bare Ru(101̄0) slab, reaction BuSH → C4H9S* + H* (by C-H scission; BuSH = butanethiol), surface cell area 0.92 nm²
functional: rev-vdW-DF2//r²SCAN+rVV10
remark: not checked against measurements; its electronic state is in doubt; r2SCAN+rVV10's magnetism here may be an artefact
reaction energy (from the separated reactants to the adsorbed products): -2.21 eV

methylated a-SiO₂ (SiOCH model) with 2.8 Si-CH₃ and 1.4 OH per nm², reaction O-H* + HfCpCl3 → O-HfCl3* + CpH (HfCpCl3 = trichloro(cyclopentadienyl)hafnium), surface cell area 1.45 nm²
functional: r²SCAN+rVV10
remark: not checked against measurements; one patch of a glass that a learned potential made; the slab may have a lower form
reaction energy (from the separated reactants to the adsorbed products): -0.74 eV
reaction energy (from the separated reactants to the separated products): -0.07 eV
reaction energy (from the separated reactants to the separated products, with the surface annealed): -0.17 eV
desorption energy of the gaseous product: 0.67 eV

formation of CH₃CCHC(CH₂)O* and O* from adsorbed CH₃C(O)CHC(CH₂)O on (010)-oriented ScSi with Sc/Si surface termination (Miller indices for c < a < b)
functional: rev-vdW-DF2
remark: not checked against measurements; the program warned about an electronic state
reaction energy (each species adsorbed separately): 0.06 eV

surface reaction Si₂H₆_ads → SiH₃SiH₂_ads + H_ads on Mo(110) with 1.7 × 10¹⁴ cm⁻² of preadsorbed (CH₃)₃CN, supercell area of 1.75 nm²
functional: RPBE//rev-vdW-DF2
remark: not checked against measurements; an adsorbed state may be short-lived; only a state on top of the layer, and a chemisorbed one may have been missed; it may split as it lands
reaction energy (each species adsorbed separately): -2.55 eV

clean, stepped (001) surface of silicon (2×1, SB steps, rebonded edge), reaction C2H4(g) → C2H4* (addition to dangling bonds; one C atom bonds to each site) at two neighbouring rebonded atoms at a step's foot (bare Si and bare Si), 4.73 nm² supercell
functional: r²SCAN+rVV10
remark: not checked against measurements; a structure isn't fully relaxed; the steps were kept buckled, though a level form with spins is lower in some methods
reaction energy (from the separated reactants to the product): -2.62 eV

decomposition of chemisorbed or physisorbed SiFI to surface-bound SiI and F on Co/Si-terminated CoSi(100)
functional: rev-vdW-DF2
remark: not checked against measurements
reaction energy (each species adsorbed separately): 0.17 eV

conversion of surface-bound Al(CH₃)₂ and WOF₄ into surface-bound Al(CH₃)₂F and WOF₃ on W(110)
functional: r²SCAN+rVV10//rev-vdW-DF2
remark: this method puts whole depositions too far uphill; a bond is so stretched that an adsorbate may be little more than its pieces
reaction energy (each species adsorbed separately): -1.44 eV

surface reaction CH₃OH_ads → CH₂OH_ads + H_ads on Rh(111) with 3.0 × 10¹⁴ cm⁻² of preadsorbed CH₂CHCH₂, supercell area of 1.01 nm²
functional: RPBE//rev-vdW-DF2
remark: not checked against measurements
reaction energy (each species adsorbed separately): 0.46 eV